First-principles data

HfZrTi2N4 (#99) / LDA (remark: doubtful: it includes the strain energy of another functional's geometry) / formation energy -2.12 eV atom⁻¹
tetragonal Heusler FeRh2Sn / SevenNet-0 (machine-learned potential) / formation energy -0.32 eV atom⁻¹
Cs2InBr5 (#123) / PBEsol / formation energy -1.50 eV atom⁻¹
PdAl2 (#225) / PET-OMat-S (machine-learned potential) / formation energy -0.61 eV atom⁻¹
Mo4Pd3Pt5 (C2) / SevenNet-0 (machine-learned potential) / formation energy -0.35 eV atom⁻¹
Sc5SeS5 (#2) / HSE06 (remark: doubtful: it includes the strain energy of another functional's geometry) / formation energy -2.07 eV atom⁻¹
MnCoTe2 (#115), nanosheet, 1 layer / r²SCAN+rVV10 (remark: doubtful: it includes the strain energy of another functional's geometry) / formation energy -0.07 eV atom⁻¹
Ta3CSe3 (#148), nanosheet, 1 layer / HSE06+D3(BJ) (remark: doubtful: it includes the strain energy of another functional's geometry) / formation energy -0.71 eV atom⁻¹
Ti2Pt2S6TeSe (#1) / MACE-MPA-0+D3(BJ) (machine-learned potential) / formation energy -0.81 eV atom⁻¹
RbLiH2Cl4 (#23) / PET-MAD-S 1.6 (machine-learned potential) / formation energy -1.36 eV atom⁻¹
NbIr2Cu (I4/mmm) / r2SCAN / formation energy -0.43 eV atom⁻¹
NiSbTe (#198) / r2SCAN / formation energy -0.20 eV atom⁻¹
Hf2ZrNbN3 (#160) / OFR2 (remark: doubtful: it includes the strain energy of another functional's geometry) / formation energy -1.50 eV atom⁻¹
Ca6AlFeO2 (#225) / PBEsol / formation energy -1.05 eV atom⁻¹
Zn8S6TeSe (#6) / r2SCAN / formation energy -0.88 eV atom⁻¹
Zn3Al2Si3N8 (#6) / PBEsol / formation energy -0.68 eV atom⁻¹
ZnHg3Se4 (#8) / MACE-MPA-0 (machine-learned potential) / formation energy -0.32 eV atom⁻¹
TaV3O10 (#115) / r²SCAN+rVV10 / formation energy -2.56 eV atom⁻¹
MgSn7O8 (#38), nanosheet, 1 layer / HSE06+D3(BJ) (remark: doubtful: it includes the strain energy of another functional's geometry) / formation energy -1.29 eV atom⁻¹
NbPd8 (#139) / HSE06 (remark: doubtful: it includes the strain energy of another functional's geometry) / formation energy -0.39 eV atom⁻¹
Ba4AsBr5 (Immm) / MACE-MPA-0+D3(BJ) (machine-learned potential) / formation energy -2.17 eV atom⁻¹
Al4Zr4TeSe3 (#107) / PBEsol / formation energy -0.38 eV atom⁻¹
CsRb3Li4Si2O8 (#1) / SevenNet-0+D3(BJ) (machine-learned potential) / formation energy -2.32 eV atom⁻¹
Pd5Al6 (#12) / PBEsol (remark: doubtful: it relaxed to a cell whose proportions differ from the given one's by over 8%) / formation energy -0.83 eV atom⁻¹
Zn4SiGeO8 (#82) / LDA (remark: doubtful: it includes the strain energy of another functional's geometry) / formation energy -2.04 eV atom⁻¹
Gd2Bi2S3O3 (#8) / PBEsol / formation energy -1.80 eV atom⁻¹
Au2GeSb (#59) / PET-MAD-S 1.6 (machine-learned potential) / formation energy 0.09 eV atom⁻¹
Ti6CuRhPt4 (#139) / PET-OMAD-S (machine-learned potential) / formation energy -0.75 eV atom⁻¹
Rb2SnBrCl5 (#107) / PET-OMat-S+D3(BJ) (machine-learned potential) / formation energy -1.76 eV atom⁻¹
W2GeSi3 (#71) / HSE06 (remark: doubtful: it includes the strain energy of another functional's geometry) / formation energy -0.24 eV atom⁻¹
Co2Au10In3Sn (#8) / HSE06 (remark: doubtful: it includes the strain energy of another functional's geometry) / formation energy -0.11 eV atom⁻¹
HfNi2Si2 (P4/nmm) / HSE06 (remark: doubtful: it includes the strain energy of another functional's geometry) / formation energy -0.79 eV atom⁻¹